Computed values

According to DFT (r2SCAN), interstitial molybdenum (Mo(i)) diffusion in vanadium aluminum carbide [P6_3/mmc] has a Mo magnetic moment in the lowest-energy configuration of 0 μB, a relaxation volume in the lowest-energy state of 18.3 Å3, a d_min(Mo-Al) in the lowest-energy configuration of 2.45 Å and a d_min(Mo-V) in the lowest-energy configuration of 2.62 Å.

According to HSE06-D3(BJ)//r²SCAN+rVV10 with a ωB97M-V cluster correction, the reaction O-H* + Si(OMe)4 → O-Si(OMe)3* + MeOH (first ligand exchange) on α-cristobalite SiO2(101) with a single-silanol surface concentration of 4.9 × 10¹⁴ cm⁻² (simulation cell of area 1.63 nm²) (remark: r2SCAN+rVV10 missed its lab check on barriers; a higher saddle may lie on the way) has an activation energy Ea measured from the adsorbed state of 1.26 eV, a ΔETS (vs. separated reactants) of 0.12 eV and a backward activation energy from the adsorbed product complex of 1.15 eV.